r²SCAN run on C2Hf3 (P-3m1, #164) finished: calculated band gap = 0.0 eV